Relaxed structures from a DFT study of these cases:
- an N vacancy with added 2 H near the interface of Si3N4 on the polar faces of Al0.25Ga0.75N
- an N vacancy near the interface of Si3N4 on the polar faces of Al0.25Ga0.75N

They can include metastable forms and reference structures, such as a clean host or a free molecule. Learned potentials proposed many of the starting structures, and made any amorphous part.

A periodic cell (Al20Ga55H23N145Si50, charge +5), relaxed in r2SCAN:
293
Lattice="11.4786 0 0 -0.4415 11.4701 0 -0.3003 -0.2072 23.7841" pbc="T T T"
H 7.294 10.297 0.007
N 10.195 1.19 0.47
N 0.036 6.627 0.55
N 9.169 4.398 0.678
N 6.991 1.982 0.833
N 3.834 2.713 0.828
N 0.738 3.516 0.848
N 6.085 5.027 0.756
N 2.127 8.897 0.827
N 10.563 9.678 0.811
N 4.301 11.083 0.756
N 8.301 7.365 0.917
N 5.242 8.043 0.898
N 1.639 0.428 0.996
N 3.087 5.796 1.003
N 7.468 10.414 0.994
Ga 8.761 2.501 1.256
Ga 10.128 7.86 1.345
Al 9.247 10.957 1.32
Ga 6.538 0.25 1.427
Al 0.373 1.695 1.375
Ga 5.678 3.207 1.411
Ga 10.94 4.874 1.416
Ga 1.763 7.069 1.396
Al 0.831 10.159 1.418
Ga 3.394 0.897 1.454
Ga 2.559 4.059 1.472
Ga 7.838 5.571 1.452
Al 4.79 6.28 1.456
Ga 6.988 8.626 1.548
Ga 3.904 9.33 1.492
N 9.234 10.934 3.231
N 0.366 1.749 3.278
N 8.8 2.511 3.25
N 10.97 4.844 3.319
N 10.11 7.843 3.296
N 0.868 10.082 3.318
N 6.536 0.206 3.366
N 3.491 0.954 3.387
N 5.67 3.318 3.358
N 2.582 4.062 3.408
N 7.831 5.545 3.37
N 4.822 6.326 3.367
N 1.744 7.112 3.371
N 3.902 9.324 3.414
N 6.954 8.61 3.452
Ga 1.688 0.441 3.946
Ga 7.008 2.009 3.939
Al 3.047 5.833 3.948
Ga 10.549 9.648 3.937
Ga 10.099 1.229 3.953
Ga 3.912 2.754 3.994
Ga 0.803 3.519 3.979
Ga 9.207 4.288 3.963
Al 6.098 5.058 3.979
Ga -0.032 6.609 4.002
Ga 8.339 7.342 3.985
Al 5.222 8.084 4.015
Al 2.148 8.863 4.004
Ga 7.466 10.429 3.974
Ga 4.355 11.14 4.037
N 1.705 0.457 5.906
N 10.11 1.226 5.901
N 7.005 1.961 5.903
N 3.907 2.753 5.932
N 0.788 3.545 5.931
N 9.269 4.301 5.913
N 6.119 5.045 5.865
N 3.005 5.848 5.864
N -0.016 6.563 5.949
N 8.35 7.359 5.923
N 5.201 8.13 5.894
N 2.172 8.853 5.906
N 10.551 9.652 5.887
N 7.438 10.458 5.924
N 4.383 11.133 5.985
Al 6.564 0.217 6.528
Ga 8.778 2.501 6.516
Ga 5.688 3.258 6.53
Ga 2.582 4.054 6.527
Al 11 4.813 6.532
Ga 7.891 5.558 6.5
Ga 4.787 6.322 6.515
Al 1.727 7.1 6.511
Ga 10.13 7.876 6.535
Ga 6.989 8.645 6.496
Al 3.903 9.367 6.521
Ga 9.229 10.914 6.548
Ga 3.466 0.962 6.561
Ga 0.398 1.737 6.562
Ga 0.84 10.142 6.565
N 6.558 0.225 8.436
N 11.023 4.813 8.444
N 1.73 7.1 8.413
N 6.962 8.63 8.448
N 3.936 9.335 8.416
N 3.44 1.002 8.528
N 0.439 1.702 8.538
N 8.784 2.508 8.466
N 5.654 3.281 8.494
N 2.633 4.008 8.491
N 7.855 5.551 8.452
N 4.844 6.315 8.477
N 10.126 7.915 8.487
N 9.241 10.912 8.51
N 0.856 10.19 8.553
Ga 9.24 4.308 9.018
Al 6.122 5.031 9.026
Ga 8.337 7.373 8.986
Al 5.237 8.092 9.005
Ga 4.333 11.14 9.041
Ga 10.111 1.237 9.105
Ga 7.009 2.002 9.089
Al 3.922 2.755 9.083
Ga 0.862 3.516 9.117
Ga 3.04 5.818 9.077
Ga -0.033 6.629 9.071
Ga 2.174 8.864 9.116
Ga 7.449 10.416 9.06
Al 1.738 0.456 9.166
Ga 10.572 9.68 9.21
N 6.161 5 10.942
N 8.353 7.384 10.914
N 5.223 8.087 10.901
N 3.936 2.761 10.998
N 9.264 4.325 10.981
N 2.993 5.843 11.038
N -0.024 6.697 11.046
N 7.455 10.418 11.031
N 4.292 11.06 10.998
N 1.725 0.46 11.121
N 10.098 1.304 11.058
N 7.082 1.991 11.081
N 0.841 3.496 11.133
N 2.21 8.814 11.102
N 10.57 9.738 11.297
Ga 7.91 5.606 11.424
Ga 11.042 4.892 11.521
Ga 4.814 6.28 11.528
Ga 6.979 8.616 11.496
Ga 6.499 0.173 11.566
Al 8.83 2.586 11.588
Ga 5.703 3.228 11.615
Al 3.962 9.283 11.58
Ga 3.522 0.972 11.655
Al 0.375 1.706 11.652
Ga 2.627 4.048 11.718
Al 1.713 7.086 11.675
Ga 9.145 11.043 11.73
Ga 10.059 7.916 11.753
Ga 0.973 10.122 11.862
H 0.232 1.477 13.23
H 3.941 1.194 13.332
N 6.075 -0.039 13.392
N 9.016 2.988 13.411
N 7.005 8.285 13.411
N 8.217 5.823 13.54
N 5.106 6.089 13.451
N 2.918 4.257 13.616
N 10.99 5.18 13.55
N 1.64 7.12 13.585
N 4.163 8.732 13.563
N 5.548 3.165 13.698
Si 8.544 7.6 13.736
N 9.002 0.034 13.792
H 0 4.29 13.797
N 1.617 9.803 13.82
H 7.267 5.618 13.876
H 4.427 9.679 13.896
H 6.515 3.354 13.977
Si 9.325 4.56 13.99
Si 5.54 7.625 14.035
Si 4.526 4.644 14.16
Si 5.447 1.306 14.344
H 0.398 2.461 14.325
Si 2.536 8.406 14.312
H 9.314 11.032 14.321
Si 6.93 11.241 14.462
Si 8.802 1.74 14.568
Si 0.621 6.267 14.582
N 0.532 3.228 15.01
Si 2.16 3.727 15.031
N 7.191 1.428 15.066
Si 0.912 10.534 15.12
N 1.487 0.734 15.387
H 9.185 9.109 15.408
N 9.263 4.311 15.647
N 8.713 8.188 15.593
N 10.678 10.524 15.578
N 3.354 2.661 15.661
N 4.622 0.41 15.765
N 10.041 1.757 15.812
N 5.817 7.62 15.758
N 6.6 10.214 15.763
N 4.608 4.84 15.889
N 1.77 5.284 15.99
N -0.305 6.74 15.95
N 2.896 7.989 15.993
Si -0.141 0.722 16.148
Si 10.622 3.349 16.077
Si 2.99 1.109 16.158
H 9.152 5.088 16.287
Si 7.069 8.669 16.279
Si 4.44 3.36 16.816
Si 9.94 7.587 16.809
Si 4.461 7.897 16.75
N 1.361 9.975 16.76
Si 5.271 10.874 16.773
H 6.336 2.131 16.897
Si 3.342 5.458 16.923
Si 0.44 5.623 17.14
Si -0.266 10.169 17.224
N 4.308 9.535 17.387
N 11.087 4.106 17.525
Si 2.577 9.109 17.482
N 5.599 2.381 17.567
H 6.825 6.025 17.659
N 2.544 1.354 17.784
N -0.126 0.279 17.883
N 3.272 4.05 17.924
N 9.406 6.421 17.913
N 4.018 6.675 17.918
N 10.4 8.879 17.852
N 6.856 0.139 18.014
N 7.154 8.77 17.979
H 2.039 0.606 18.235
H 8.731 2.076 18.524
N 0.621 6.662 18.5
Si 7.926 5.965 18.634
Si 7.381 10.376 18.73
Si 2.598 2.744 18.771
Si 5.887 1.281 18.985
N 9.622 2.149 19.01
Si 10.041 3.817 18.977
N 8.355 4.406 19.186
N 2.107 8.812 19.2
Si 10.37 0.646 19.308
Si 10.558 6.474 19.271
N 8.988 10.639 19.363
Si 6.512 8.123 19.549
Si 10.117 9.281 19.539
Si 4.272 6.251 19.651
N 4.957 -0.064 19.774
Si 1.622 7.241 19.846
N 3.796 2.329 19.912
N 1.268 3.008 19.856
N 5.417 4.885 19.962
N 10.91 4.939 19.965
N 7.51 6.854 20.075
N 4.899 7.905 20.073
N 6.628 9.751 20.145
N 6.382 2.466 20.209
N 2.581 5.838 20.163
N 9.888 7.744 20.184
Si 7.101 4.027 20.286
N 2.135 0.307 20.353
Si 1.726 10.05 20.444
Si 1.13 4.635 20.507
N -0.022 9.861 20.489
Si 3.763 0.765 20.611
Si 4.875 3.374 20.593
Si 4.775 9.732 20.636
Si 1.113 1.565 20.929
N 10.984 0.899 21.019
H -0.383 10.665 21.022
Si 8.677 7.352 21.344
N 0.686 7.343 21.424
H 0.174 8.226 21.398
N 3.137 9.858 21.523
Si 7.247 10.094 21.758
N 8.354 0.281 21.992
N 7.336 4.309 22.02
H 7.535 0.847 22.24
N 4.491 3.65 22.249
N 0.772 4.815 22.21
N 9.537 6.013 22.222
N 8.189 8.742 22.156
N 5.524 10.149 22.232
N 4.075 0.947 22.293
Si 9.792 1.242 22.385
N 1.655 2.266 22.417
N 10.1 3.021 22.371
H 5.461 6.134 22.365
Si -0.175 6.228 22.533
Si 8.945 4.388 22.694
Si 5.756 4.75 22.791
Si 4.048 10.829 22.791
Si 3.425 2.407 22.894
Si 0.35 3.33 22.912
H 1.903 8.66 23.59
H 10.208 9.441 23.571
H 7.938 7.311 23.692
H 4.979 7.898 23.662

A periodic cell (Al20Ga55H23N145Si50, charge +5), relaxed in r2SCAN:
293
Lattice="11.4786 0 0 -0.4415 11.4701 0 -0.3003 -0.2072 23.7841" pbc="T T T"
H 7.321 10.295 0.028
N 10.195 1.188 0.484
N 0.037 6.625 0.562
N 9.17 4.399 0.692
N 6.994 1.977 0.775
N 3.839 2.711 0.839
N 6.089 5.023 0.771
N 10.568 9.674 0.835
N 4.306 11.085 0.772
N 1.642 0.412 0.947
N 0.745 3.512 0.861
N 3.103 5.801 0.949
N 8.311 7.366 0.938
N 5.252 8.041 0.92
N 2.132 8.893 0.852
N 7.478 10.414 1.017
Ga 8.736 2.492 1.261
Al 9.258 10.957 1.334
Ga 6.547 0.274 1.423
Ga 3.362 0.891 1.449
Al 0.41 1.667 1.371
Ga 5.696 3.181 1.408
Ga 10.948 4.863 1.423
Ga 1.801 7.047 1.388
Ga 10.142 7.859 1.358
Al 0.848 10.183 1.422
Ga 2.585 4.095 1.468
Ga 7.835 5.57 1.46
Al 4.764 6.27 1.458
Ga 3.91 9.33 1.498
Ga 6.991 8.626 1.561
N 0.37 1.75 3.284
N 8.803 2.513 3.263
N 10.977 4.844 3.333
N 10.116 7.841 3.318
N 0.873 10.075 3.338
N 9.243 10.934 3.251
N 6.544 0.206 3.374
N 3.506 0.954 3.392
N 5.679 3.32 3.364
N 2.591 4.052 3.415
N 7.84 5.546 3.385
N 4.839 6.327 3.382
N 1.749 7.11 3.388
N 3.914 9.322 3.427
N 6.966 8.61 3.472
Ga 1.7 0.444 3.913
Ga 10.111 1.242 3.943
Ga 7.012 2.011 3.929
Al 3.059 5.826 3.921
Ga 10.564 9.648 3.936
Ga 3.921 2.752 3.984
Ga 0.821 3.513 3.963
Ga 9.214 4.283 3.955
Al 6.102 5.055 3.976
Ga -0.016 6.608 3.997
Ga 8.348 7.34 3.986
Al 5.23 8.077 4.013
Al 2.155 8.857 3.992
Ga 7.469 10.435 3.966
Ga 4.362 11.143 4.028
N 1.719 0.462 5.899
N 10.119 1.232 5.906
N 7.016 1.962 5.912
N 3.925 2.752 5.937
N 0.801 3.541 5.93
N 9.277 4.3 5.919
N 6.135 5.043 5.874
N 3.026 5.843 5.858
N 8.362 7.36 5.947
N 5.214 8.13 5.906
N 2.19 8.856 5.906
N 10.559 9.65 5.911
N 7.444 10.459 5.933
N -0.006 6.561 5.971
N 4.395 11.134 5.994
Al 6.572 0.223 6.517
Ga 3.48 0.967 6.54
Ga 0.41 1.735 6.539
Ga 8.785 2.501 6.505
Ga 5.698 3.258 6.521
Ga 2.598 4.049 6.499
Al 11.011 4.796 6.507
Ga 7.9 5.55 6.488
Ga 4.801 6.319 6.499
Al 1.755 7.099 6.474
Ga 10.142 7.872 6.523
Ga 6.996 8.652 6.482
Al 3.918 9.373 6.508
Ga 0.866 10.151 6.521
Ga 9.23 10.926 6.52
N 6.572 0.231 8.442
N 11.035 4.787 8.428
N 1.774 7.103 8.386
N 3.951 9.34 8.418
N 3.454 1.008 8.528
N 0.449 1.693 8.535
N 8.794 2.513 8.473
N 5.673 3.288 8.505
N 2.649 4.006 8.482
N 7.871 5.55 8.46
N 4.868 6.317 8.482
N 10.145 7.908 8.547
N 6.972 8.637 8.458
N 0.885 10.199 8.533
N 9.237 10.931 8.503
Ga 8.316 7.362 8.949
Ga 9.252 4.307 9.009
Al 6.141 5.032 9.029
Ga 3.069 5.808 9.049
Ga 0.034 6.577 8.969
Al 5.244 8.094 8.993
Ga 4.346 11.15 9.02
Al 1.758 0.463 9.146
Ga 10.122 1.251 9.095
Ga 7.021 2.009 9.086
Al 3.941 2.758 9.066
Ga 0.887 3.499 9.086
Ga 2.191 8.866 9.087
Ga 10.599 9.736 9.095
Ga 7.452 10.426 9.053
N 8.371 7.395 10.94
N 5.239 8.096 10.905
N 3.955 2.767 10.994
N 9.287 4.333 10.984
N 6.189 5.021 10.96
N 3.013 5.833 11.018
N 0.054 6.643 10.973
N 7.46 10.421 11.043
N 4.304 11.072 10.987
N 1.736 0.454 11.113
N 10.109 1.302 11.062
N 7.098 1.999 11.094
N 0.863 3.479 11.115
N 2.217 8.819 11.087
Ga 10.161 7.914 11.203
N 10.581 9.748 11.313
Ga 11.074 4.863 11.487
Ga 7.937 5.605 11.472
Ga 4.822 6.284 11.511
Ga 6.992 8.627 11.479
Al 3.966 9.303 11.546
Ga 6.501 0.187 11.576
Ga 3.534 0.98 11.622
Al 0.39 1.699 11.64
Al 8.845 2.592 11.592
Ga 5.721 3.242 11.617
Al 1.76 7.084 11.645
Ga 2.64 4.042 11.696
Ga 9.141 11.054 11.733
Ga 0.988 10.127 11.856
H 0.256 1.474 13.222
H 3.95 1.214 13.336
N 6.055 -0.043 13.398
N 9.046 3.014 13.416
N 4.996 6.133 13.449
N 6.901 8.296 13.422
N 8.425 5.878 13.45
N 2.881 4.259 13.615
N -0.37 5.134 13.553
N 1.676 7.126 13.558
N 4.112 8.8 13.555
N 5.53 3.199 13.687
N 8.983 0.055 13.799
H 0.09 4.226 13.763
N 1.546 9.8 13.82
H 4.405 9.75 13.867
H 6.486 3.407 13.986
Si 9.395 4.587 13.969
Si 5.398 7.653 14.034
Si 8.035 7.313 14.076
Si 4.502 4.657 14.151
Si 5.409 1.315 14.331
H 0.404 2.411 14.347
Si 2.508 8.442 14.3
H 9.29 11.059 14.341
Si 0.755 6.161 14.532
Si 6.907 11.285 14.471
Si 8.785 1.769 14.569
N 0.546 3.172 15.037
Si 2.167 3.674 15.025
N 7.171 1.468 15.058
Si 0.856 10.523 15.131
H 9.101 9.012 15.285
N 1.464 0.709 15.415
N 3.361 2.634 15.649
N 9.359 4.394 15.627
N 8.639 8.118 15.588
N 10.623 10.526 15.589
N 4.599 0.396 15.761
N 10.014 1.771 15.826
N 5.762 7.644 15.75
N 6.577 10.244 15.768
N 4.586 4.833 15.881
N 1.738 5.274 15.969
N -0.186 6.903 15.966
N 2.841 7.988 15.982
Si 10.635 3.344 16.081
Si -0.174 0.728 16.17
Si 2.979 1.09 16.168
H 0.543 7.599 16.225
H 9.162 5.105 16.32
Si 6.972 8.718 16.331
Si 4.432 3.346 16.815
Si 4.397 7.897 16.762
N 1.285 9.905 16.759
Si 5.241 10.9 16.795
H 6.333 2.139 16.908
Si 3.346 5.442 16.933
Si 9.865 7.608 16.876
Si 0.474 5.552 17.221
Si -0.326 10.182 17.244
N 4.271 9.54 17.378
N 11.09 4.088 17.538
Si 2.544 9.132 17.528
N 5.588 2.386 17.569
H 6.828 6.012 17.642
N 2.526 1.346 17.784
N -0.154 0.285 17.896
N 3.236 4.033 17.901
N 9.396 6.384 17.897
N 3.984 6.673 17.919
N 10.335 8.892 17.864
N 6.827 0.145 18.026
N 7.132 8.773 17.998
H 2.025 0.603 18.251
N 0.615 6.68 18.49
H 8.69 2.079 18.59
Si 7.9 5.95 18.651
Si 2.587 2.73 18.787
Si 7.353 10.39 18.76
Si 5.849 1.293 19.01
N 9.61 2.148 19.018
Si 10.025 3.808 19.017
N 8.346 4.399 19.196
N 2.079 8.819 19.22
Si 10.353 0.65 19.348
Si 10.554 6.469 19.291
N 8.965 10.645 19.378
Si 6.488 8.116 19.591
Si 10.083 9.283 19.593
Si 4.259 6.244 19.676
N 4.928 -0.072 19.771
N 3.809 2.315 19.894
N 1.254 3.005 19.85
N 5.397 4.879 19.948
Si 1.613 7.246 19.889
N 10.912 4.939 19.957
N 7.489 6.841 20.072
N 4.871 7.901 20.077
N 6.377 2.463 20.219
N 2.564 5.832 20.159
N 9.867 7.731 20.174
N 6.607 9.748 20.16
Si 7.096 4.015 20.314
N 2.115 0.314 20.353
Si 1.122 4.621 20.535
N -0.046 9.867 20.508
Si 1.706 10.061 20.479
Si 3.747 0.758 20.629
Si 4.869 3.369 20.607
Si 4.75 9.743 20.66
N 10.974 0.899 21.032
Si 1.103 1.572 20.953
H -0.398 10.689 21.027
N 0.681 7.343 21.433
Si 8.668 7.337 21.355
H 0.161 8.221 21.408
N 3.119 9.865 21.535
Si 7.231 10.096 21.781
N 8.345 0.273 22.017
N 7.331 4.314 22.029
N 8.178 8.737 22.14
N 0.753 4.816 22.216
N 9.531 6.01 22.224
N 5.505 10.149 22.241
N 4.062 0.951 22.297
N 4.484 3.651 22.25
H 7.543 0.817 22.363
Si 9.781 1.237 22.426
N 1.658 2.291 22.409
N 10.094 3.018 22.379
H 5.458 6.124 22.369
Si -0.181 6.226 22.558
Si 8.941 4.381 22.712
Si 5.747 4.745 22.815
Si 4.037 10.84 22.819
Si 3.416 2.411 22.913
Si 0.352 3.33 22.933
H 1.909 8.666 23.615
H 10.228 9.447 23.595
H 7.948 7.306 23.712
H 4.985 7.89 23.683

A periodic cell (Al20Ga55H23N145Si50, charge +5), relaxed in r2SCAN:
293
Lattice="11.4786 0 0 -0.4415 11.4701 0 -0.3003 -0.2072 23.7841" pbc="T T T"
H 7.326 10.288 0.03
N 10.197 1.192 0.483
N 0.039 6.629 0.563
N 9.172 4.402 0.691
N 6.996 1.978 0.778
N 3.841 2.714 0.838
N 6.092 5.025 0.772
N 10.571 9.676 0.835
N 4.306 11.088 0.772
N 1.644 0.414 0.949
N 0.747 3.515 0.86
N 8.312 7.368 0.939
N 5.254 8.043 0.921
N 2.135 8.895 0.851
N 3.106 5.802 0.956
N 7.48 10.414 1.018
Ga 8.74 2.494 1.255
Al 9.26 10.96 1.331
Ga 6.548 0.274 1.419
Ga 3.365 0.894 1.447
Al 0.411 1.67 1.367
Ga 5.698 3.183 1.405
Ga 10.95 4.866 1.42
Ga 1.802 7.049 1.385
Ga 10.144 7.86 1.355
Al 0.85 10.185 1.42
Ga 2.586 4.095 1.466
Ga 7.838 5.571 1.459
Al 4.768 6.272 1.458
Ga 3.913 9.332 1.496
Ga 6.993 8.627 1.562
N 0.373 1.75 3.283
N 8.806 2.512 3.261
N 10.98 4.844 3.331
N 10.118 7.841 3.318
N 0.876 10.075 3.337
N 9.245 10.933 3.251
N 6.547 0.204 3.374
N 3.509 0.953 3.392
N 5.681 3.318 3.364
N 2.593 4.05 3.414
N 7.843 5.546 3.386
N 4.842 6.327 3.384
N 1.751 7.11 3.388
N 3.917 9.321 3.428
N 6.968 8.609 3.475
Ga 1.703 0.443 3.91
Ga 10.114 1.24 3.939
Ga 7.015 2.01 3.923
Al 3.061 5.825 3.915
Ga 10.566 9.648 3.932
Ga 3.923 2.75 3.981
Ga 0.824 3.512 3.96
Ga 9.218 4.281 3.951
Al 6.105 5.053 3.973
Ga -0.013 6.607 3.993
Ga 8.35 7.339 3.984
Al 5.232 8.077 4.013
Al 2.158 8.856 3.99
Ga 7.472 10.434 3.964
Ga 4.365 11.142 4.026
N 1.722 0.459 5.899
N 10.123 1.227 5.905
N 7.02 1.957 5.91
N 3.928 2.747 5.937
N 0.805 3.537 5.929
N 9.281 4.295 5.916
N 6.138 5.038 5.872
N 3.027 5.839 5.856
N 8.365 7.357 5.95
N 5.217 8.127 5.91
N 2.192 8.853 5.906
N 10.563 9.648 5.909
N 7.448 10.455 5.935
N -0.003 6.558 5.968
N 4.399 11.131 5.995
Al 6.575 0.219 6.516
Ga 3.483 0.963 6.54
Ga 0.413 1.731 6.537
Ga 8.789 2.495 6.502
Ga 5.701 3.251 6.516
Ga 2.601 4.044 6.495
Al 11.015 4.792 6.502
Ga 7.904 5.543 6.479
Ga 4.803 6.312 6.492
Al 1.758 7.095 6.469
Ga 10.148 7.869 6.516
Ga 6.999 8.649 6.48
Al 3.919 9.371 6.507
Ga 0.868 10.148 6.519
Ga 9.234 10.922 6.517
N 6.577 0.224 8.444
N 11.04 4.781 8.423
N 1.777 7.098 8.383
N 3.952 9.337 8.42
N 3.46 0.999 8.532
N 0.453 1.687 8.535
N 8.799 2.503 8.471
N 5.677 3.278 8.502
N 2.653 3.998 8.48
N 7.875 5.539 8.452
N 4.869 6.307 8.478
N 10.152 7.904 8.54
N 6.975 8.631 8.469
N 0.887 10.194 8.533
N 9.242 10.925 8.503
Ga 8.329 7.348 8.928
Ga 9.259 4.297 9.003
Al 6.144 5.022 9.017
Ga 3.068 5.8 9.044
Ga 0.037 6.571 8.965
Al 5.239 8.084 8.978
Ga 4.352 11.144 9.026
Al 1.761 0.458 9.146
Ga 10.127 1.244 9.098
Ga 7.026 2.002 9.085
Al 3.945 2.752 9.064
Ga 0.89 3.493 9.085
Ga 2.189 8.861 9.085
Ga 10.602 9.731 9.098
Ga 7.461 10.427 9.05
N 6.193 5.008 10.947
N 8.382 7.375 10.923
N 5.235 8.08 10.899
N 3.959 2.76 10.995
N 9.293 4.321 10.974
N 3.012 5.827 11.016
N 0.055 6.637 10.968
N 4.318 11.062 11.001
N 1.742 0.448 11.114
N 10.114 1.29 11.066
N 7.105 1.988 11.093
N 0.866 3.473 11.114
N 2.217 8.813 11.085
N 7.47 10.407 11.061
Ga 10.168 7.909 11.208
N 10.584 9.741 11.313
Ga 7.001 8.597 11.376
Ga 11.076 4.857 11.49
Ga 7.942 5.588 11.459
Ga 4.822 6.262 11.492
Al 3.963 9.292 11.542
Ga 6.514 0.182 11.593
Ga 3.539 0.972 11.616
Al 0.395 1.695 11.644
Al 8.852 2.584 11.591
Ga 5.727 3.231 11.613
Al 1.758 7.079 11.645
Ga 2.64 4.034 11.698
Ga 9.154 11.048 11.76
Ga 0.989 10.123 11.863
H 0.263 1.474 13.224
H 3.976 1.204 13.339
N 6.103 -0.039 13.425
N 9.054 3.016 13.41
N 8.386 5.865 13.415
N 5.019 6.09 13.431
N 6.892 8.228 13.421
N 11.094 5.147 13.545
N 2.889 4.25 13.612
N 1.663 7.131 13.556
N 4.1 8.779 13.551
N 5.542 3.183 13.686
N 9.004 0.06 13.829
H 0.075 4.241 13.779
H 6.92 9.171 13.813
N 1.545 9.817 13.818
H 4.398 9.718 13.89
H 6.499 3.392 13.985
Si 9.381 4.595 13.957
Si 5.312 7.587 14.077
Si 4.507 4.623 14.156
Si 8.076 7.244 14.198
Si 5.405 1.312 14.335
H 0.405 2.428 14.348
Si 2.479 8.45 14.307
H 9.299 11.048 14.39
Si 7.381 -0.124 14.534
Si 0.731 6.18 14.537
Si 8.814 1.788 14.583
N 0.546 3.197 15.028
Si 2.169 3.686 15.03
N 7.196 1.505 15.096
Si 0.854 10.555 15.129
N 1.494 0.739 15.407
N 3.377 2.649 15.649
N 9.358 4.417 15.618
N 10.634 10.591 15.57
N 5.713 7.67 15.749
N 8.515 7.928 15.661
N 6.592 10.207 15.748
N 4.612 0.4 15.759
N 10.032 1.801 15.836
N 4.589 4.845 15.88
N 1.734 5.29 15.966
N -0.212 6.91 15.958
N 2.82 8.002 15.981
Si 10.638 3.375 16.082
Si -0.147 0.761 16.175
Si 2.996 1.105 16.171
H 0.493 7.627 16.221
H 9.145 5.124 16.311
Si 7.018 8.669 16.338
Si 4.44 3.361 16.824
Si 9.785 7.624 16.832
Si 4.37 7.919 16.774
N 1.259 9.914 16.752
Si 5.243 10.881 16.789
H 6.335 2.144 16.905
Si 3.34 5.451 16.932
Si 0.459 5.588 17.215
Si -0.368 10.191 17.209
N 4.246 9.556 17.381
N -0.385 4.111 17.537
Si 2.515 9.152 17.529
N 5.593 2.391 17.569
H 6.84 6.025 17.647
N 2.533 1.356 17.785
N 10.297 8.9 17.835
N -0.152 0.295 17.894
N 3.239 4.043 17.902
N 9.414 6.393 17.913
N 3.975 6.683 17.919
N 6.822 0.136 18.011
N 7.11 8.775 18.009
H 2.009 0.618 18.234
N 0.622 6.704 18.488
H 8.7 2.1 18.589
Si 7.916 5.962 18.654
Si 2.588 2.739 18.789
Si 7.349 10.389 18.758
Si 5.853 1.295 19.004
N 9.619 2.164 19.019
Si 10.031 3.826 19.019
N 8.35 4.407 19.199
N 2.08 8.832 19.221
Si 10.353 0.66 19.341
Si 10.557 6.492 19.284
N 8.961 10.657 19.372
Si 6.488 8.119 19.597
Si 10.082 9.292 19.567
Si 4.256 6.251 19.678
N 4.932 -0.063 19.773
N 1.253 3.015 19.849
N 3.808 2.325 19.898
N 5.397 4.886 19.948
Si 1.613 7.258 19.888
N 10.92 4.96 19.956
N 7.492 6.848 20.079
N 4.869 7.907 20.08
N 6.379 2.469 20.214
N 2.563 5.841 20.162
N 9.871 7.749 20.177
N 6.607 9.755 20.165
Si 7.098 4.022 20.31
N 2.117 0.325 20.354
Si 1.122 4.633 20.533
N -0.048 9.879 20.488
Si 1.702 10.073 20.474
Si 3.749 0.766 20.628
Si 4.872 3.376 20.606
Si 4.75 9.748 20.661
N 10.974 0.907 21.03
Si 1.103 1.58 20.951
H -0.405 10.695 21.01
N 0.683 7.356 21.436
Si 8.671 7.351 21.354
H 0.157 8.23 21.405
N 3.117 9.875 21.533
Si 7.23 10.102 21.782
N 8.345 0.281 22.018
N 7.333 4.318 22.028
N 0.756 4.824 22.218
N 9.533 6.02 22.225
N 8.175 8.743 22.15
N 5.504 10.155 22.244
N 4.063 0.957 22.298
N 4.488 3.656 22.251
H 7.543 0.826 22.362
Si 9.784 1.244 22.42
N 1.66 2.298 22.409
N 10.097 3.026 22.379
H 5.461 6.13 22.372
Si -0.18 6.235 22.554
Si 8.944 4.389 22.709
Si 5.751 4.749 22.813
Si 4.036 10.845 22.817
Si 3.417 2.417 22.911
Si 0.354 3.338 22.93
H 1.911 8.668 23.614
H 10.23 9.449 23.595
H 7.949 7.311 23.713
H 4.99 7.892 23.685
